formula & space group & system & theory & ε(+/0) − E$_{v}$ [eV] & E$_{c}$ − ε(+/0) [eV] \\
\hline
AuInS & P2$_{1}$/c & substitutional F impurity at the S site (F$_{S}$) & HSE06 & 1.37 & 0.02 \\